Compound	Space group	System	Functional	Remark	Result
SrRb4Se2F2	P4/mmm	-	PBE+D3(BJ)	-	average electron effective mass 0.40 m₀
NiPd2MoGe2	P-4m2	-	PBEsol	-	D(E) averaged from about 0.2 eV below to about 0.2 eV above EF 1.012 states/eV per atom
Li3Cl2F	I4/mmm	-	PBEsol	-	lowest optical-branch frequency at the BZ center (negative for an imaginary mode) -223.5 cm-1; average high-frequency dielectric constant 2.735; long-wavelength index of refraction (isotropic average) 1.654
La4Mn3FeSi4	Pmm2	+1.5% biaxial strain in the (001) plane	WC	-	theoretical energy band gap 0.0 eV
Na2TeO3	Pma2	-0.75% uniaxial strain along [100]	PBE	doubtful: it includes the strain energy of another functional's geometry	strain-induced change in total energy 0.943 meV atom⁻¹
ordered YSc2.5In0.5N4	Cmmm	+0.75% shear strain between [010] and [001]	r2SCAN	-	average nearest-neighbor distance 2.283 angstrom; shortest Y–neighbor distance in the first coordination shell 2.325 angstrom; distance from Y to its farthest first-shell neighbor 2.355 angstrom
ZrO2	P42/nmc	+1% uniaxial strain along [001]	PBEsol	-	average electron effective mass 0.78 m₀
ordered GaP0.25As0.5Sb0.25	R3m	-	PBEsol	-	ΔHf -0.2 eV/atom
CsCl-type CsBr	-	+2.4% biaxial strain in the (110) plane	PET-OMAD-S (machine-learned potential)	-	strain-induced change in total energy 3.616 meV atom⁻¹; average in-plane stress (tensile positive) 0.607 GPa
Cd2SSe	P-4m2	+3% biaxial strain in the (110) plane	MACE-MPA-0 (machine-learned potential)	-	strain-induced change in total energy 5.035 meV atom⁻¹; average in-plane stress (tensile positive) 0.922 GPa
Pb4SSe2Te	Pm	-	rev-vdW-DF2	-	average electron effective mass 0.37 m₀
ordered Mg0.75Zn0.25S0.25Se0.75	R3m	-	PET-OMat-S (machine-learned potential)	-	polycrystalline shear modulus in the Voigt-Reuss-Hill approximation 18.84 GPa; Hill Young's modulus EH 50.15 GPa; second-order elastic constant C11 79.42 GPa; second-order elastic constant C12 38.09 GPa; second-order elastic constant C13 31.51 GPa; second-order elastic constant C33 83.72 GPa